Simulation summary

Compound; Space group; System; Method; Remark; Result
initially bare amorphous InGaZnO4, after adsorbing 15.5 H per nm²; -; 1.16 nm² cell; r²SCAN+rVV10; "a rebuilt layer, which a real surface needn't reach; electrons probably enter the slab's conduction band, so it's sensitive to the cell and method; one patch of a glass that a learned potential made"; "q_Ga from Bader analysis before modification, averaged over surface Ga that will bond to 1 added H 1.92 e; Q_Bader (mean, after modification) of surface Ga bonded to 1 added H 1.68 e; mean Ga–O back-bond length before modification, for back bonds that stay intact, surface Ga bonded to 1 of the added H 1.880 Å; average length of the unbroken Ga–O back bonds after surface modification, for surface Ga atoms with 1 added H attached 1.909 Å"
α-quartz SiO2; P3221; Cu interstitial, charge +2, spin 1/2, about C1 symmetry, nucleus: Si with 4 O at 1.57 to 1.69 Å, 2.76 Å from the atom with the most spin, the higher in isotropic coupling's size of 2 such; HSE; -; "Voronoi spin population of the atom -0.001 electrons; d-orbital spin population in the atom's PAW sphere -0.001 electrons"
Ru(0001), with a quarter layer of O in hcp hollows (2×2); -; Br atom (bonded to 3 Ru of the surface) of adsorbed atomic Br, coverage 0.99 per nm²; r²SCAN ΔSCF on r²SCAN+rVV10 geometries; -; Br 3d5/2 BE (vs. EF, one-point calibration to experiment) 69.11 eV
clean Mo(110) surface; -; "C atom (in C4H10Ga; bonded to 2 H, C and Ga, and to Mo of the surface) of reacted GaEt3 (split into C4H10Ga (on Mo) and C2H5 (on Mo)), adsorbed at an areal density of 0.89/nm²"; r²SCAN ΔSCF on r²SCAN+rVV10 geometries; "not checked against measurements; other products may be lower"; "core-level C 1s binding-energy shift (relative to C bonded to 2 H, C and Ga in gaseous GaEt3, after adding the adsorbate-free surface's work function) -1.15 eV; initial-state part of the C 1s shift (relative to C bonded to 2 H, C and Ga in gaseous GaEt3, after adding the adsorbate-free surface's work function) 1.96 eV; final-state (screening) part of the C 1s shift (relative to C bonded to 2 H, C and Ga in gaseous GaEt3, after adding the adsorbate-free surface's work function) -3.11 eV"
Si(100)-(2×1) slab with one OH at the same end of every dimer in a row and one H at the opposite end; -; "O atom (in CH2O2; bonded to C, and to Si of the surface) of reacted HCOOH (inserted into a surface Si-Si bond), adsorbed at an areal density of 0.85/nm²"; r²SCAN ΔSCF on r²SCAN+rVV10 geometries; other products may be lower; BE(O 1s) relative to E_vac of the surface prior to adsorption (single-line experimental calibration) 536.26 eV
hydroxylated monoclinic HfO2(-111) with terminal and bridging OH densities of 2.3 and 2.3 nm⁻² respectively; -; band of the umbrella of CH3 bonded to Si (3 modes per cell) at the reacting site after the step O-H* + SiMe3Cl → O-SiMe3* + HCl, 1.3 nm² per periodic cell; GGA-PBEsol; "not checked against measurements; the product may have lower forms; rough, from few k-points"; IR intensity per cell summed over both in-plane directions 120 km/mol
an adlayer of cod on Si-terminated PtSi(011) (axes b < a < c); -; 1.58 nm² cell, cod: 1,5-cyclooctadiene; rev-vdW-DF2; a forced packing, past saturation; "work function at an adsorbate density of 3.8 nm⁻² 4.00 eV; mean Bader charge per adsorbate at 3.8 per nm² -0.83 e"